Crystal & Symmetry & System & Functional & Remark & Result \\
\hline
HfTaNb₂S₈ & - & point defect Se_S (next to 2 Nb and 1 Ta) in a sheet, 1 in 24 & DFT-HSE06 & - & density of states within about 0.4 eV of the Fermi level 0.290 states/eV per atom \\
orthorhombic SrCuO₂ & - & point defect Zr_Cu, 1 in 8 & r2SCAN+D3(BJ) & - & density of states within about 0.4 eV of the Fermi level 0.288 states/eV per atom \\
Ta₂TiC₃ & P3̄m1, trigonal & point defect V_C⁰ (site 3 of 4), 48-atom cell & DFT-PBEsol & - & density of states within about 0.4 eV of the Fermi level 0.309 states/eV per atom \\
PtIn₅ & P2₁/m, monoclinic & - & DFT-PBEsol & - & density of states within about 0.4 eV of the Fermi level 0.401 states/eV per atom; shear modulus (Hill average) 16.72 GPa; Young's modulus (Hill average) 46.03 GPa; Poisson's ratio (Hill average) 0.376; longitudinal speed of sound in a polycrystal 3.017 km/s; transverse speed of sound in a polycrystal 1.344 km/s \\
V₄Co₃Os & Im3̄m, cubic & - & DFT-HSE06 & - & density of states within about 0.4 eV of the Fermi level 0.401 states/eV per atom; spin polarisation near the Fermi level 68.55 %; largest spin moment on one atom 1.804 μB \\
ordered Hf₀.₅Ti₀.₅Ge₂ & C2/m, monoclinic & point defect Ta_Ti, 1 in 6 & DFT-PBEsol & - & density of states within about 0.4 eV of the Fermi level 0.538 states/eV per atom \\
Mg₃Y₃PtCuZn & P3, trigonal & point defect Y_Mg⁰, 27-atom cell & DFT-HSE06 & - & density of states within about 0.4 eV of the Fermi level 0.630 states/eV per atom \\
Y₂IrNi & P4/mmm, tetragonal & point defect Ir_Y⁰, 32-atom cell & DFT-HSE06 & - & density of states within about 0.4 eV of the Fermi level 0.476 states/eV per atom \\
ScTaAl₄ & F4̄3m, cubic & - & DFT-HSE06 & - & density of states within about 0.4 eV of the Fermi level 0.184 states/eV per atom \\
ScCu6Si2 & P4/mmm & Lu substituting for Sc, 1 in 4 & HISS & - & density of states within about 0.4 eV of the Fermi level 0.253 states/eV per atom \\
Sc₄NiCu₂Ga & R3̄m, rhombohedral & point defect Ni_Ga⁰, 32-atom cell & HSEsol & - & density of states within about 0.4 eV of the Fermi level 0.516 states/eV per atom \\
SrRhNiGa₂ & I4̄m2, tetragonal & point defect Sr_Rh⁰, 25-atom cell & SOGGA & - & density of states within about 0.4 eV of the Fermi level 0.569 states/eV per atom \\
ScCu2O4 & C2/c & - & GAM & doubtful: the cells may differ in a second way, such as a distortion that only some of them made, so their differences needn't come from the stated change & density of states within about 0.4 eV of the Fermi level 0.410 states/eV per atom \\
ordered Ge₀.₅Si₂.₅C & P3m1, trigonal & point defect S_C (next to 4 Si), 1 in 8 & DFT-PBEsol & doubtful: the cell, or its vacuum, may be too small for this result & density of states within about 0.4 eV of the Fermi level 0.174 states/eV per atom \\
Ti₅Si₃O & P6₃/mcm, hexagonal & - & DFT-PBEsol & - & density of states within about 0.4 eV of the Fermi level 0.539 states/eV per atom; shear modulus (Hill average) 125.7 GPa; Young's modulus (Hill average) 304.2 GPa; elastic constant C11 355.0 GPa; elastic constant C12 106.6 GPa; elastic constant C13 85.92 GPa \\
Zr5Pt3 & P63/mcm & - & HISS & - & density of states within about 0.4 eV of the Fermi level 0.557 states/eV per atom \\